DFT results

Q: What does B2GP-PLYP-D3(BJ)//ωB97X-D3(BJ) give for the gas-phase dissociative electron attachment e⁻ + SiMe(OMe)2 → SiMe(OMe)⁻ + OCH3 (remark: not checked against measurements)?
A: The 0 K thermochemical limit for the reaction is 3.31 eV.

Q: What does r2SCAN-D4//ωB97X-D3(BJ) give for the gas-phase dissociative electron attachment e⁻ + SiH3(StBu) → SiH2(StBu)⁻ + H (remark: not checked against measurements)?
A: The 0 K thermochemical limit for the reaction is 2.00 eV.

Q: What does B2GP-PLYP-D3(BJ)//ωB97X-D3(BJ) give for the gas-phase dissociative ionization e⁻ + BCl2(OMe) → BCl(OMe)⁺ + Cl + 2 e⁻ (remark: not checked against measurements)?
A: The 0 K thermochemical limit for the reaction is 11.58 eV.

Q: What does PBE0-D3(BJ)//ωB97X-D3(BJ) give for dissociative electron attachment to gas-phase InHCl2 yielding InCl2⁻ + H (remark: not checked against measurements)?
A: The 0 K thermochemical limit for the reaction is -0.50 eV.

Task: estimate the CCSD(T)//ωB97X-D3(BJ) result for the gas-phase ion-pair formation e⁻ + GaCl(NMe3) → GaCl⁻ + NMe3⁺ + e⁻ (remark: not checked against measurements).
Answer: 0 K thermochemical limit for the reaction 8.23 eV

Task: estimate the ωB97M-V//ωB97X-D3(BJ) result for the gas-phase dissociative electron attachment e⁻ + ZrCpMe3 → ZrMe3 + Cp⁻ (remark: not checked against measurements).
Answer: 0 K thermochemical limit for the reaction 2.72 eV

Q: What does r2SCAN-D4//ωB97X-D3(BJ) give for the gas-phase electron-impact dissociative ionization InH2(NH3) + e⁻ → H⁺ + InH(NH3) + 2e⁻ (remark: not checked against measurements)?
A: The 0 K thermochemical limit for the reaction is 15.37 eV.

Task: estimate the ωB97M-V//ωB97X-D3(BJ) result for the gas-phase dissociative electron attachment e⁻ + ZnCl(NEt2) → Zn(NEt2)⁻ + Cl (remark: not checked against measurements).
Answer: 0 K thermochemical limit for the reaction 3.35 eV